First-principles data

With DFT (r2SCAN), we obtain for LaPtP (space group P63/mmc) a volumetric mass density of 9.52 g/cc, an energy above the convex hull of competing phases of -90 meV atom⁻¹, a cohesive energy (E_coh) of 5.89 eV per atom and a DOS(EF) of 0.28 per eV per atom.
Calculations on CsPbHgF3 (space group P4mm) with DFT (r2SCAN) yield a volumetric mass density of 6.58 g/cc, an energy above the convex hull of competing phases of 42 meV atom⁻¹ and a cohesive energy (E_coh) of 3.30 eV per atom.
Calculations on monoclinic NaAlTi₃O₈ (space group Cm) with DFT (r2SCAN) yield a volumetric mass density of 3.82 g/cc, an energy above the convex hull of competing phases of 3 meV atom⁻¹ and a cohesive energy (E_coh) of 6.37 eV per atom.
With DFT (r2SCAN), we obtain for monoclinic Na₃BiMg₂O₆ (space group C2/m) a volumetric mass density of 5.09 g/cc, an energy above the convex hull of competing phases of -15 meV atom⁻¹ and a cohesive energy (E_coh) of 4.19 eV per atom.
With r2SCAN+rVV10, we obtain for trigonal TlAu₃Se₂ (space group P-3m1) a volumetric mass density of 10.10 g/cc, an energy above the convex hull of competing phases of 103 meV atom⁻¹ and a cohesive energy (E_coh) of 3.31 eV per atom.
Calculations on cubic BaZnPb₃ (space group Pm-3m) with DFT (r2SCAN) yield a volumetric mass density of 8.19 g/cc, an energy above the convex hull of competing phases of 250 meV atom⁻¹, a cohesive energy (E_coh) of 2.56 eV per atom and a DOS(EF) of 0.59 per eV per atom.
With DFT (r2SCAN), we obtain for PbPo6Te2 (space group P4/nmm) (no spin) a volumetric mass density of 8.69 g/cc, a cohesive energy (E_coh) of 2.35 eV per atom and a DOS(EF) of 0.36 per eV per atom.
With DFT (r2SCAN), we obtain for CaY2Co2 (space group P-6m2) a volumetric mass density of 4.12 g/cc, a cohesive energy (E_coh) of 4.05 eV per atom and a DOS(EF) of 0.504 per eV per atom.
Calculations on monoclinic NbSe₂Br₂ (space group C2/m) with r2SCAN+rVV10 yield a volumetric mass density of 5.30 g/cc, an energy above the convex hull of competing phases of -18 meV atom⁻¹ and a cohesive energy (E_coh) of 3.93 eV per atom.
Calculations on trigonal Sn₅Sb₄Te₃ (space group P3m1) (spin-paired calculation) with r2SCAN+rVV10 yield a volumetric mass density of 6.75 g/cc, a cohesive energy (E_coh) of 3.11 eV per atom and a DOS(EF) of 0.442 per eV per atom.
With r2SCAN+rVV10, we obtain for La2Au2Cd (space group P4/mbm) a volumetric mass density of 9.95 g/cc, an energy above the convex hull of competing phases of -1 meV atom⁻¹, a cohesive energy (E_coh) of 4.26 eV per atom and a DOS(EF) of 0.80 per eV per atom.
Calculations on tetragonal K₂NbSbO₆ (space group I4/mmm) with DFT (r2SCAN) yield a volumetric mass density of 5.13 g/cc, an energy above the convex hull of competing phases of 17 meV atom⁻¹ and a cohesive energy (E_coh) of 5.04 eV per atom.
With r2SCAN+rVV10, we obtain for orthorhombic Sr₄SbBr₅ (space group Immm) a volumetric mass density of 4.05 g/cc, an energy above the convex hull of competing phases of 31 meV atom⁻¹ and a cohesive energy (E_coh) of 3.92 eV per atom.
As measured, AgNO2 (Imm2) has a density of 4.453 g/cm³ (orthorhombic, 299 K). Calculations on AgNO2 (space group Imm2) with DFT (r2SCAN) yield a volumetric mass density of 4.76 g/cc, an energy above the convex hull of competing phases of 102 meV atom⁻¹ and a cohesive energy (E_coh) of 3.49 eV per atom.
Experimentally, InSeCl (CdCl2 type, R-3m) has a density of 4.52 g/cm³ (experimental density, not X-ray). Calculations on orthorhombic indium selenochloride (space group Pmmn) with r2SCAN+rVV10 yield a volumetric mass density of 4.91 g/cc and a cohesive energy (E_coh) of 3.21 eV per atom.
Measurements on LiReO4 (P-1) find a density of 4.81 g/cm³. With DFT (r2SCAN), we obtain for tetragonal lithium rhenate(VII) (space group P-42₁m) a volumetric mass density of 6.61 g/cc, an energy above the convex hull of competing phases of 89 meV atom⁻¹ and a cohesive energy (E_coh) of 5.32 eV per atom.
Calculations on tetragonal erbium orthotantalate (space group I4₁/a) with DFT (r2SCAN) yield a volumetric mass density of 9.50 g/cc and an energy above the convex hull of competing phases of 17 meV atom⁻¹.
Experiment gives Cu2ZnSiTe4 (tetragonal) a density of 5.795 g/cm³ (from X-ray cell). With r2SCAN+rVV10, we obtain for Cu2ZnSiTe4 (space group Amm2) a volumetric mass density of 5.76 g/cc, an energy above the convex hull of competing phases of 64 meV atom⁻¹, a cohesive energy (E_coh) of 3.25 eV per atom and a DOS(EF) of 0.20 per eV per atom.
With DFT (r2SCAN), we obtain for tetragonal Li₂PtH₂ (space group I4/mmm) a volumetric mass density of 7.08 g/cc, an energy above the convex hull of competing phases of -28 meV atom⁻¹, a cohesive energy (E_coh) of 3.25 eV per atom and a DOS(EF) of 0.08 per eV per atom.
In the lab, Li2S (Fm-3m) shows a cohesive energy of 3.59 eV per atom (heats of formation). In the lab, Li2S (fluorite, Fm-3m) shows a density of 1.63 g/cm³ (X-ray). With DFT (r2SCAN), we obtain for Li2S (space group Pnma) a volumetric mass density of 1.77 g/cc, an energy above the convex hull of competing phases of 60 meV atom⁻¹ and a cohesive energy (E_coh) of 3.49 eV per atom.
With r2SCAN+rVV10, we obtain for triclinic Si₃H₆S (space group P1) a volumetric mass density of 1.33 g/cc, an energy above the convex hull of competing phases of 51 meV atom⁻¹ and a cohesive energy (E_coh) of 3.22 eV per atom.
With DFT (r2SCAN), we obtain for SrLa4Ti4O15 (space group P3c1) a volumetric mass density of 5.98 g/cc, an energy above the convex hull of competing phases of 8 meV atom⁻¹ and a cohesive energy (E_coh) of 6.89 eV per atom.
With DFT (r2SCAN), we obtain for monoclinic PdIrO₄ (space group P2/m) a volumetric mass density of 9.39 g/cc, an energy above the convex hull of competing phases of -20 meV atom⁻¹, a cohesive energy (E_coh) of 4.48 eV per atom and a DOS(EF) of 0.12 per eV per atom.
Experimentally, BaS2 (C2/c) has a density of 3.84 g/cm³ (YbS2 type, single crystal, X-ray density, X-ray diffraction). With r2SCAN+rVV10, we obtain for BaS2 (space group C2/c) a volumetric mass density of 3.82 g/cc, an energy above the convex hull of competing phases of 6 meV atom⁻¹ and a cohesive energy (E_coh) of 4.48 eV per atom.